First-principles data

Cd3Te2Se in Cc by r²SCAN + SOC (remark: The undoped crystal's own electrons and holes change the coefficient by 10 μV/K or more up to 10¹⁸ per cm³ at 900 K, and the second set's often at heavier doping and lower temperature too. Those values hang on the gap, and on giving electrons and holes the same relaxation time. r2SCAN usually makes a gap too narrow. HSE06 gives these bands a gap of 1.23 eV) → Seebeck coefficient at zero doping and 600 K with 1/τ(E) ∝ DOS(E) -739 uV/K, Seebeck coefficient at zero doping and 900 K with 1/τ(E) ∝ DOS(E) -487 uV/K